DFT results

At the PBEsol ΔSCF on r²SCAN+rVV10 geometries level, an O atom (bonded to C, and to Hf of the surface) of intact adsorbed hexafluoroacetylacetone (enol) on clean m-HfO2(-111) (coverage = 0.76/nm2) (remark: its lab check passed, but had no case like this; at best metastable, as a reacted form is lower) shows an O 1s binding energy (referenced to the vacuum level of the adsorbate-free surface, calibrated to one measured line) of 536.90 eV and an O 1s relative binding energy (substrate line set to zero) of 1.25 eV.
At the DFT-r2SCAN level, an In atom (bonded to 5 O at 2.09 to 2.20 Å) in amorphous 5:1:6 indium-gallium-zinc oxide (quenched, defect-free, sample ID 1) (remark: such values missed their lab check, which had only other elements; a learned potential made the glass) shows a ¹¹⁵In NMR quadrupolar coupling parameter C_Q of 369 MHz and an EFG asymmetry parameter η of 0.28.
At the PBEsol on r²SCAN geometries level, a Cu_Sc center in scandium trialuminide (Pm-3m, cubic) (Δμi ≤ 0 and vacancy E_f ≥ 0 as the only bounds on the rich limits, no limits from other compounds) (remark: not checked against measurements) shows a solution energy of Cu under Al-rich conditions, relative to bulk Cu of 0.74 eV and a solution energy of Cu under Sc-rich conditions, relative to bulk Cu of 2.63 eV.
According to ωB97M-V//ωB97X-D3(BJ), the gas-phase dissociation Pd(allyl)H⁺ (rearranged) → Pd(allyl)⁺ + H (remark: not checked against measurements; unsure, as CCSD(T) disagrees) has a fragmentation energy at 0 K of 2.39 eV.
According to DFT-PBEsol, the band of the bend of NH bonded to two Si (the lower in wavenumber of 2 such; one mode per cell) at the reacting site after the step N-H* + SiMe2(NMe2)2 → N-SiMe(NMe2)2* + CH4 on β-Si3N4(0001) covered with NH2 (6.0 nm⁻²) and NH (6.0 nm⁻²) (cell area 1.5 nm²) (remark: not checked against measurements; the product may have lower forms; rough, from few k-points) has a total in-plane IR intensity per cell (both components added) of 19 km/mol.
At the PBEsol on rescaled r²SCAN geometries level, a free-standing 0.41 nm thick (010) film of TiSi2 (Fddd) (with a the shortest axis and c the longest, 6 atomic layers, both faces Si-terminated and cut 0.72 Å above the next Ti layer, 300 K, current along [10-1]) (remark: not checked against measurements; partly reconstructed from the ideal cut; very sensitive to the Fermi level) shows a ballistic conductance per unit width at E − EF = -0.2 eV of 2.36 G₀/nm, a ballistic conductance per unit width at E − EF = -0.1 eV of 2.18 G₀/nm, a ballistic conductance per unit width at E − EF = +0.1 eV of 0.982 G₀/nm and a ballistic conductance per unit width at E − EF = +0.2 eV of 1.15 G₀/nm.
At the B2GP-PLYP-D3(BJ)//ωB97X-D3(BJ) level, gaseous BH2(CF3) (name: (trifluoromethyl)borane) shows a vertical IE of 13.00 eV and an adiabatic ionisation energy of 11.57 eV.
At the LAK on r²SCAN geometries level, an O atom (of a hydroxyl; neighbours Zn at 1.89 Å (which has 4 O), Zn at 2.04 Å (5 O), In at 2.30 Å (6 O); H at 0.970 Å; 0.97 Å from the defect) at interstitial H (charge +1; as a hydroxyl; nearest metals Zn at 2.3 Å, Zn at 2.4 Å, Ga at 2.5 Å, In at 2.9 Å and In at 2.9 Å) in amorphous In-Ga-Zn oxide (In:Ga:Zn = 2:1:3) (remark: such values missed their lab check; a learned potential made the glass) shows a ¹⁷O quadrupolar coupling constant C_Q of -6.53 MHz and an EFG asymmetry parameter η of 0.36.
At the r²SCAN-D4//ωB97X-D3(BJ) level, gaseous InCl2(NC4H8) (name: dichloro(pyrrolidino)indium) (remark: not checked against measurements) shows a vertical IE of 8.26 eV, a vertical first electron affinity of 0.56 eV, an adiabatic electron affinity of 1.99 eV and an anion vertical detachment energy of 2.60 eV.
According to DD-PBE0, oxygen vacancy in amorphous In–Ga–Zn–O (In:Ga:Zn = 10:1:1) (sample #4, 177 atoms) (remark: a learned potential made the glass; not checked against measurements; a lower path may be missing) has a long-range migration enthalpy Em from the ground-state site, q = +2 of 1.23 eV.
According to PBEsol + a Boltzmann size-effect model, MoPt2 (Immm, orthorhombic) ((010)-oriented single crystal, current direction [100], completely diffuse boundary scattering at the surfaces) (remark: not checked against measurements; its bulk resistivity comes from a calculation that missed its lab check; the lattice has imaginary phonons at 295 K in one or more functionals) has a ρ_film (5 nm, 295 K) of 12.7 μΩ-cm, a ρ_film (10 nm, 295 K) of 10.5 μΩ-cm and a ρ_film (20 nm, 295 K) of 9.40 μΩ-cm.
At the DFT-r2SCAN level, vacancy-mediated Ru diffusion in molybdenum (Im-3m, cubic) (substitutional on the Mo site, paired with V_Mo) (remark: not checked against measurements) shows an activation energy for migration in three dimensions of 1.28 eV, a highest saddle-point energy for solute jumps, relative to the most stable solute–vacancy pair of 1.16 eV and a binding energy of the solute–vacancy pair (positive values mean binding) of 0.45 eV.
At the DD-PBE0 on r²SCAN+rVV10 geometries level, CaTiO3 in its perovskite form (epitaxial (110) film, in-plane biaxial strain of -2%, orthorhombic Pnma) (remark: not checked against measurements) shows a calculated E_gap of 3.92 eV.
At the DFT-HSE06 level, interstitial H in amorphous In-Ga-Zn oxide (In:Ga:Zn = 4:2:3) (mean over 5 sites with 2 In + 1 Zn around the hydroxyl's O, Fermi level at the conduction band minimum, against ½H2) (remark: a learned potential made the glass; not checked against measurements) shows a charged-state formation energy (q = +1) of -0.87 eV.
At the r²SCAN+rVV10 level, wurtzite-structure GaN with 41.7% of its cation sites occupied by Sc ((0001) film, -3% biaxial strain, Ga28Sc20N48 SQS cell, homogeneous polarization switching via the h-BN-like structure) (remark: not checked against measurements) shows a ferroelectric switching barrier of 464.6 meV per formula unit and an energy of the switched state relative to the initial state, with the dopant sites unchanged of -1.4 meV per formula unit.
According to r²SCAN with half a core hole, an O atom (neighbours Ga at 1.89 Å (which has 4 O), In at 2.05 Å (4 O), In at 2.10 Å (5 O); 2.53 Å from the defect) at an O vacancy (charge +2; the missing O was bonded to 3 In and 1 Ga; nearest metals In at 2.2 Å, Ga at 2.3 Å, In at 2.5 Å, In at 2.6 Å and Ga at 3.8 Å) in amorphous oxide of In and Ga in the atomic ratio 1:1 (broadened by 1 eV, energy scale aligned to the experimental peak of ZnO) (remark: such values missed their lab check; a learned potential made the glass) has a photon energy at which the O K-edge absorption cross section first reaches 0.25 Mb of 531.47 eV, a normalized first moment of the O K-edge XAS spectrum over 528–548 eV of 538.66 eV, an O K-edge XAS peak position (1st of 3 peaks) of 535.5 eV, an absorption peak position E_peak at the O K edge (peak 2 of 3) of 537.7 eV and an O K-edge photoabsorption peak location (no. 3 of 3) of 543.5 eV.